Computed values

Q: What does DD-PBE0 on r2SCAN geometries give for sodium interstitial in methylated silica glass (SiCOH) with two methyls per three silicon atoms (energetically preferred site of each cell, arithmetic mean over cells) (remark: not checked against measurements; the glass is a bond-switching model; charge or spin leaves the guest in some cells)?
A: The charge-state transition level (1+/0) referenced to the VBM is 8.21 eV.

Q: What does PBE0-D3(BJ)/SMD//B3LYP-D4 give for the aqueous oxidation of the Si-Sn bond of SiH2(OH)-SnH3 (a cluster model of SiGeSn) by peracetic acid (3 further explicit waters, etchant at 1 mol/L, multistep oxidation) (remark: this method missed its lab check)?
A: The Gibbs free energy of activation ΔG‡ at 25 °C for the greatest climb from the reactants or any previously reached minimum is 63.5 kJ/mol and the log₁₀(k_TST/s⁻¹) per bond (25 °C, [etchant] = 1 M) is 1.7.

Task: estimate the r2SCAN+rVV10 with HSE06 band edges result for the point defect Ta_i in ZnTe (growth conditions chosen to minimise the dopant's formation energy, Ta chemical potential 0 eV referenced to the element) (remark: a lower state may be missing; not checked against measurements).
Answer: ΔEf(q = +2) with the Fermi energy at the VBM 1.75 eV, ΔEf(q = +1) with the Fermi energy at the VBM 3.02 eV, ΔEf(q = 0) with the Fermi energy at the VBM 4.79 eV, ΔEf(q = -1) with the Fermi energy at the VBM 7.03 eV and defect formation energy at mid-gap 4.07 eV

Task: estimate the r2SCAN with semicore states result for an O atom (bonded to 2 Ga and 1 Zn at 1.85 to 1.95 Å) in a-InGaZnO (In:Ga:Zn = 1:1:2) (sample 3, generated by quenching, no defect introduced) (remark: such values missed their lab check; a learned potential made the glass).
Answer: ¹⁷O quadrupolar coupling constant C_Q 3.52 MHz

Task: estimate the r2SCAN with semicore states result for an In atom (bonded to 6 O at 2.13 to 2.26 Å) in a-InGaZnO (In:Ga:Zn = 3:2:1) (sample 2, generated by quenching, no defect introduced) (remark: such values missed their lab check, which had only other elements; a learned potential made the glass).
Answer: nuclear quadrupole interaction constant C_Q(¹¹⁵In) -78 MHz

Task: estimate the transition-state theory on r2SCAN+rVV10 result for the reaction N-H* + SiH2(NHtBu)2 → N-SiH(NHtBu)2* + H2 (first ligand exchange) on β-Si3N4(0001) functionalized with 6.0 NH2 and 6.0 NH per square nanometer (cell area 1.50 nm²) (remark: this method missed its lab check on barriers; a higher saddle may lie on the way).
Answer: log_10 k(100 °C) for barrier crossing by the adsorbed reactant (k in s⁻¹) -4.4, log_10 k(200 °C) for barrier crossing by the adsorbed reactant (k in s⁻¹) -0.9, log_10 k(300 °C) for barrier crossing by the adsorbed reactant (k in s⁻¹) 1.3 and log_10 k(400 °C) for barrier crossing by the adsorbed reactant (k in s⁻¹) 2.9

Q: What does PBEsol ΔSCF on HSE06 geometries give for an O atom (bonded to 2 Al at 1.84 to 1.89 Å and 1 Zn at 1.87 Å; 3.2 Å from the defect's centre; 0.3 Å into the amorphous Al2O3 from the interface) at C on O's site with added H (charge +3; 1.8 Å into the amorphous InGaZn4O7 from the interface) in a stack of amorphous Al2O3 on an amorphous InGaZn4O7 substrate (remark: atoms' shifts narrowly missed their lab check; one small model of the interface; includes a wider rearrangement of the stack; a lower structure may be missing)?
A: The ΔBE (O 1s, same atom, with defect minus without) is 0.24 eV, the O 1s core-level shift in the initial-state approximation, with respect to the same atom in the absence of the defect is 0.30 eV and the ΔEB^final(O 1s), screening term only, vs. the same atom without the defect is -0.06 eV.

Q: What does r2SCAN+rVV10 give for a free-standing (001) film of 6 cation layers cut from polar orthorhombic (Pca21) ZrO2 (polar axis c, 1×2 cell, with 2 × (OH⁻ added on the positive face and H⁺ added on the negative face), doped with 1 Ti for Zr per 53 Å² cell, dopants in the middle layers) (remark: not checked against measurements; sensitive to the arrangement of H; its sign can depend on which middle layer the dopants took)?
A: The Δ[E_vac(+P face) − E_vac(−P face)] on doping is 0.04 eV.

Q: What does rev-vdW-DF2 give for Al(dmap)(CH3)2 adsorbed on Al/Ni-terminated NiAl(110) (dmap: 1-dimethylamino-2-propoxide)?
A: The shortest Al–Ni bond length between adsorbate and surface is 2.58 Å, the minimum Al(ads)-Al(surf) bond distance is 2.92 Å, the shortest O–Al bond length between adsorbate and surface is 1.87 Å, the shortest N–Al bond length between adsorbate and surface is 2.26 Å, the r_max(Al–C), adsorbate-internal bonds is 1.99 Å and the longest C–C bond in the adsorbed species is 1.54 Å.

Task: estimate the r2SCAN-D4//ωB97X-D3(BJ) result for the gas-phase dissociative ionization e⁻ + ZrCpBr3 → ZrCpBr2⁺ + Br + 2 e⁻ (remark: not checked against measurements).
Answer: minimum energy thermochemically required for the reaction at 0 K 10.92 eV

Q: What does rev-vdW-DF2 give for the CH2C(CH2)NC(CH2)N* → CH2C(CH2)N* + CH2CN* step on the Ni-terminated (100) facet of δ-Ni2Si, indexed with b < a < c (remark: not checked against measurements)?
A: The ΔEr (each adsorbed species calculated separately) is -0.51 eV.

Task: estimate the r2SCAN meta-GGA result for an In atom (bonded to 6 O at 2.06 to 2.26 Å) in low-density non-crystalline InGaZnO4 (mass density 5.53 g/cm³) (sample 3, generated by quenching, no defect introduced) (remark: such values missed their lab check, which had only other elements; a learned potential made the glass).
Answer: nuclear quadrupole interaction constant C_Q(¹¹⁵In) 171 MHz and EFG asymmetry parameter η 0.29

Q: What does RPBE on rescaled rev-vdW-DF2 geometries give for B in place of one Cu atom 2.5 Å below the Cu(110) surface (remark: the same calculation in rev-vdW-DF2 missed its lab check on pure metals; reference state: a whole plane shifted sideways, so it may depend on the slab's size)?
A: The E_seg (vs. equivalent site 3.7 Å deep, negative when this site is preferred) is -0.09 eV.

Q: What does HSE06 hybrid DFT give for P on Mo's site in free-standing monolayer 2H-MoTe2?
A: The stable charge state at midgap Fermi level is 0.00 e, the highest accessible stable charge state q is 1 e and the minimum stable charge state is -1 e.

Task: estimate the B3LYP-D4/C-PCM result for the second transition state in the aqueous cleavage of the Si-C bond of SiF3-CH3 (a cluster model of a low-k organosilicate) by acid hydrolysis with H3O⁺ (3 further explicit waters, etchant at 1 mol/L, associative path; at this point: Si-O forms and H transfer).
Answer: Si(central)–C(leaving) bond length 1.864 Å, magnitude of the imaginary frequency ν‡ 73 cm⁻¹, Si-O distance (forming bond) 2.699 Å and ∠(incoming group···central atom–leaving group) 78 deg

Task: estimate the ωB97M-V/SMD//B3LYP-D4 with 12 explicit outer waters result for the formation of [NiCl4(H2O)2]²⁻ from [NiCl3(H2O)3]⁻ and Cl⁻ with loss of H2O in aqueous solution (remark: this method missed its lab check; the method's mean absolute error on like measurements is 1.8 log units; a species may have a lower form).
Answer: log10 of the complex formation constant at 25 °C -2.3 and ΔG° of reaction at 25 °C 13.3 kJ/mol

Task: estimate the LAK on r2SCAN geometries result for an O atom (neighbours In at 2.05 Å (which has 6 O), In at 2.14 Å (5 O), In at 2.17 Å (4 O); 2.58 Å from the defect) at an O vacancy holding two H (charge 0; as two H on metals; the missing O was bonded to 2 In and 2 Zn; nearest metals In at 2.2 Å, In at 2.2 Å, Zn at 2.6 Å, Zn at 3.1 Å and In at 3.7 Å) in a-InGaZnO (In:Ga:Zn = 2:1:2) (remark: such values missed their lab check; a learned potential made the glass; the sign means little, as η is near 1).
Answer: ¹⁷O quadrupolar coupling constant C_Q 3.33 MHz and EFG asymmetry parameter η 0.92

Task: estimate the r2SCAN+rVV10 result for the band of the bend of OH bonded to Si (mixed with the Si-O stretch of OH bonded to Si; motion of the slab's own bonds; the higher in wavenumber of 2 such; one mode per cell) at the reacting site before the step O-H* + SiH2I2 → O-SiH2I* + HI on amorphous SiO2 surface with 4.1 OH groups per nm² (1.5 nm² surface cell) (remark: such values missed their lab check in r2SCAN+rVV10; one small patch, and a learned potential made the glass; less sure, as it couples to atoms that were held).
Answer: harmonic frequency ω 868 cm⁻¹

Q: What does HSE06-D3(BJ)//r2SCAN+rVV10 give for the reaction Ru(tmm)(CO)3 → Ru(tmm)(CO)2* + CO (Ru(tmm)(CO)3 = tricarbonyl(trimethylenemethane)ruthenium) at a full inhibitor layer of acetic acid (bound by AcOH + OH* → C2H3O2* + H2O; 4.5 per nm²) on hydroxylated monoclinic ZrO2(-111), with 4.5 bridging OH per nm² (1.33 nm² cell) (remark: not checked against measurements; from a constrained structure, not a true saddle)?
A: The transition-state level, with the zero of energy at the separated reactants is 2.87 eV, the ETS − EIS, with the adsorbed state as initial state (IS) is 3.64 eV and the shift of the transition-state energy by the inhibitor, inhibited less uninhibited surface, each at its best site is 2.16 eV.

Task: estimate the rev-vdW-DF2 result for the reaction CCCHO* → HCO* + C2* on Mo(110) (remark: this method missed its lab check).
Answer: activation energy (Ea) relative to the adsorbed reactant state 0.86 eV

Q: What does RPBE//rev-vdW-DF2 give for the deposition of TiSi2(s) from Ti(C6H6)2(g) and 2 SiH3N(CH3)2(g), releasing 2 C6H6(g), 2 CH3NCH2(g) and 4 H2(g) (remark: this method missed its lab check, putting depositions too far uphill)?
A: The ΔE_rxn (electronic) is 0.36 eV, the Gibbs free energy of reaction at 200 °C and 1 bar partial pressure of each gas is -3.01 eV, the Gibbs free energy of reaction at 300 °C and 1 bar partial pressure of each gas is -3.62 eV and the Gibbs free energy of reaction at 400 °C and 1 bar partial pressure of each gas is -4.23 eV.

Task: estimate the RPBE result for an ordered alloy formed by replacing 1 out of every 8 Si atoms with B in Si [Fd-3m] (electrically neutral P-43m cell of Si7B, tensile test along [111], fully relaxed apart from the imposed strain).
Answer: true stress in tension at 1% strain 1.38 GPa, true stress in tension at 2.5% strain 3.43 GPa, true stress in tension at 5% strain 6.66 GPa, true stress in tension at 7.5% strain 10.5 GPa, true stress in tension at 10% strain 14.0 GPa and true stress in tension at 12.5% strain 17.0 GPa

Task: estimate the ωB97X-D3(BJ) result for gaseous HfCl2(OMe)2⁻ (doublet, anion of: dichlorodimethoxohafnium).
Answer: shortest centre–ligand Hf–Cl bond distance 2.457 Å, longest center-to-ligand Hf–Cl distance 2.490 Å, Hf(center)–O(ligand) distance 1.977 Å, angle between two Hf–Cl bonds 160 deg, minimum bond angle θ(Cl–Hf–O) 88 deg and maximum bond angle θ(Cl-Hf-O) 97 deg

Task: estimate the r2SCAN+rVV10 result for the reaction Ge2H6(g) → GeH3* + GeH3* (dissociative adsorption) at the two atoms of one dimer (bare Ge and bare Ge) on otherwise H-covered Si0.5Ge0.5(001)-2×1, strained to the lattice of Si (−2.0%) (2.36 nm² cell) (remark: one random arrangement of the alloy).
Answer: zero-point energy correction to the activation energy from the adsorbed state -0.05 eV, zero-point vibrational energy (ZPVE) correction to the TS energy, relative to the separated reactants -0.04 eV and ZPE shift of the initial-state adsorption energy (before reaction) 0.01 eV

Q: What does ωB97M-V//r2SCAN+rVV10 give for the reaction MgCl2(NH3)* + NH3(g) → MgCl2(NH3)2* at a top Mg atom (originally bonded to 5 O) on clean MgO(100) (1.41 nm² supercell) (remark: not checked against measurements; a state may be metastable)?
A: The reaction energy of ligand uptake is -0.65 eV.

Q: What does optB88-vdW//rev-vdW-DF2 give for Rh(CH2CHCH2)2(ad) + H(ad) → Rh(CH2CHCH2)(ad) + CH3CHCH2(ad) on RhSi(011) (MnP prototype, Si termination, b < a < c) (remark: this method puts whole depositions too far uphill)?
A: The ΔEr (each adsorbed species calculated separately) is -0.51 eV.

Q: What does RPBE on rescaled r2SCAN geometries give for an unsupported (11-20) film with a thickness of 1.22 nm, made of hexagonal Ru [P63/mmc] (9 ML thick) (remark: functionals differ widely on its moments)?
A: The g(EF), electronic density of states per atom at the Fermi level is 1.14 states/(eV atom).

Task: estimate the HSE06-D3(BJ)//r2SCAN+rVV10 result for the reaction CH3O3S* + H2O → MeSO3H + OH* at a full inhibitor layer of methanesulfonic acid (bound by MeSO3H + OH* → CH3SO3* + H2O; 4.2 per nm²) on OH-terminated amorphous HfO2 (6.7 OH nm⁻²) (surface cell area 1.19 nm²) (remark: r2SCAN+rVV10 missed its lab check on layers' densities and losses; one patch of a glass that a learned potential made).
Answer: reaction energy from the separated reactants to the separated products 0.96 eV

Q: What does DFT (PBEsol) give for perovskite-type SrTiO3 with 2 Y on the Ti sublattice and 1 vacancy on the O sublattice per 4 formula units (0 K clamped monodomain response, lowest-energy atomic arrangement found, zero-stress geometry in Pm, axes apc ≤ bpc ≤ cpc) (remark: the same calculation in r2SCAN+rVV10 missed its lab check; omits the quantum motion that keeps real SrTiO3 non-polar)?
A: The lowest principal static dielectric constant is 16.9, the second-largest eigenvalue of the total (electronic + ionic) dielectric tensor is 20.0 and the largest eigenvalue of the static dielectric tensor is 28.0.

Q: What does DFT-LDA give for tetragonal (P42/nmc) Hf0.5Zr0.5O2 with Sm on 18.8% of the cation sites and compensating vacancies on 4.69% of the O sites (stress-free, one quasi-random Hf13Zr13Sm6O61 cell) (remark: not checked against measurements; the tetragonal cell is distorted, and is tetragonal only on average; nearer to cubic than to tetragonal)?
A: The mean optical dielectric constant is 5.20.

Q: What does r2SCAN+rVV10 give for the reaction Si-N + H2O → Si-OH + H-N of one molecule with one Si-N bond in amorphous Si4O5N2 (at one 1.75 Å bond picked for a low transition state, with the attacked Si bonded to 2 O and 2 N, and the leaving N to 3 Si at angles of 115° and 129° to the bond) (remark: a learned potential made the glass)?
A: The calculated supercell bandgap at the Γ point prior to insertion of the molecule is 4.91 eV and the calculated Γ–Γ gap of the periodic cell at the reactant-complex geometry is 4.70 eV.

Q: What does PBE0-D3(BJ)/SMD//B3LYP-D4 give for Si–C bond hydrolysis of the low-k SiCOH model cluster Si(CH3)2(OH)-CH3 in liquid water (3 further explicit waters, in pure water, dissociative path) (remark: this method missed its lab check)?
A: The Gibbs free energy of activation ΔG‡ at 25 °C for the greatest climb from the reactants or any previously reached minimum is 191.1 kJ/mol and the log10(k_Eyring/s⁻¹) per bond at 25 °C in pure water is -20.7.